DFT results

decomposition of surface-bound Si<sub>2</sub>H<sub>6</sub> to surface-bound SiH<sub>3</sub>SiH<sub>2</sub> and H on Ru(0001) with 11.8 coadsorbed Si atoms per nm², 1.02 nm² of surface per periodic cell by harmonic transition-state theory on RPBE//rev-vdW-DF2 (remark: the layer has a lower arrangement that the search missed; the reactant is unbound in this method, so this means little) -> log10(k<sub>1</sub>/s⁻¹), forward step, T = 200 °C 9.5, log10(k<sub>1</sub>/s⁻¹), forward step, T = 300 °C 9.9, log10(k<sub>1</sub>/s⁻¹), forward step, T = 400 °C 10.2
decomposition of chemisorbed or physisorbed Rh(C<sub>2</sub>H<sub>5</sub>)F<sub>5</sub> to surface-bound Rh(C<sub>2</sub>H<sub>4</sub>)F<sub>5</sub> and H on Al/Rh-terminated RhAl(110) by harmonic transition-state theory on r2SCAN+rVV10//rev-vdW-DF2 (remark: the same calculation in rev-vdW-DF2 missed its lab check on barriers; only an estimate, as no saddle converged; a reactant or product has no intact minimum) -> log₁₀(k_−1/s⁻¹), reverse step, per site with θ = 1 for each reacting adsorbate, T = 300 °C 3.9
clean C54 TiSi<sub>2</sub>(001) surface, O atom (bonded to 2 Si and Ti of the surface) of reacted O3 (split into 3 × O (on Si and Ti)), adsorbate coverage of 0.64 per nm² by PBEsol ΔSCF on r2SCAN+rVV10 geometries (remark: not checked against measurements; the thin slab distorts; the surface is metastable, as it has a lower form; other products may be lower) -> O 1s binding energy shift relative to O bonded to O in gas-phase O<sub>3</sub>, after adding the work function of the adsorbate-free surface -6.18 eV
Cd + Xe system (two neutral atoms in free space), zero of energy at infinitely separated atoms, lowest electronic state obtained by scalar-relativistic Hartree-Fock (remark: not checked against measurements) -> pair potential V(r) at r = 3.75 Å 0.150 eV
α-quartz SiO2 (P3221), vacancy of O, net spin 1 μB at charge +1 and 0 μB at charge 0, in a metastable form at charge +1 by r²SCAN (remark: one charge is never the lowest (negative U); such barriers missed their lab check, and real ones can be far lower) -> classical e⁻ capture barrier (CCD curve crossing, q<sub>initial</sub> = +1) 1.67 eV
aqueous [Al(C6H5O3)(H2O)4]²⁺, octahedral, singlet, ligand bound by 1 carbonyl O and 1 phenolic O; ligand, in any protonation state: maltolate by ωB97M-V/SMD//B3LYP-D4 with no outer waters -> Wiberg bond order from Al to the ligand's phenolic O 0.47, Wiberg bond order from Al to the ligand's carbonyl O 0.41, WBI_min(Al–OH2) 0.35, maximum aluminum–water bond order (Wiberg) 0.36
amorphous In-Ga-Zn oxide (In:Ga:Zn = 10:1:1), In atom (with a share of the trapped electrons; neighbours O at 2.07, 2.11 and 2.13 Å; nearest metal In at 3.17 Å; 3.86 Å from the defect) at an O vacancy holding one H (charge -1; as H on metal; the missing O was bonded to 3 In; nearest metals In at 2.1 Å, In at 2.1 Å, In at 3.1 Å, In at 3.6 Å and Ga at 3.7 Å) by HSE06 ΔSCF on r2SCAN geometries (remark: not checked against measurements; a learned potential made the glass; it may ionize in a larger cell; metals trap two of the electrons, and in HSE06 such forms are almost never as stable as charge +1; includes a lasting rearrangement of the glass; without the cell's charged background, about 0.2 eV higher per unit of positive charge) -> indium 3d core-level binding energy minus its mean value in the film without defects -1.24 eV
copper (Fm-3m), (11 -1 1) surface, unreconstructed (100) vicinal by r2SCAN+rVV10 on rescaled PBEsol geometries (remark: not checked against measurements) -> E<sub>surf</sub> 2.06 J/m²